Simulation summary

Crystal & System & Functional & Remark & Result \\
\hline
slab model of the tetragonal HfO2 (101) surface (P42/nmc, free-standing, 6 cation layers) & indexed on a 3.6 × 3.6 × 5.2 Å cell, bare, doped with 1 N for O and 1 F for O per 45 Å² cell, dopants in the second cation layer & LDA on r2SCAN+rVV10 geometries & not checked against measurements; includes the doped film's leaving its phase & solution energy (taking up HF and NH3 and giving off H2O) 1.145 eV per N; change in E_vac(dopant side) − E_vac(far side) due to doping -2.16 eV \\
free-standing (-111) slab of monoclinic (P21/c) ZrO2 with 6 cation layers & bare, doped with 2 N for O and 1 O vacancy per 44 Å² cell, dopants in the middle layers & one-shot HSE06 on r2SCAN+rVV10 orbitals and geometries & not checked against measurements & nitrogen incorporation energy with uptake of NH3 and release of H2O 2.960 eV per N \\
slab model of the tetragonal Hf0.5Zr0.5O2 (101) surface (P42/nmc, free-standing, 6 cation layers) & indexed on a 3.6 × 3.6 × 5.2 Å cell, Hf and Zr in alternate planes, bare, doped with 2 N for O and 1 O vacancy per 45 Å² cell, dopants in the second cation layer & r2SCAN on r2SCAN+rVV10 geometries & not checked against measurements; the doped film is only metastable & nitrogen incorporation energy with uptake of NH3 and release of H2O 2.334 eV per N; change in E_vac(dopant side) − E_vac(far side) due to doping -1.02 eV \\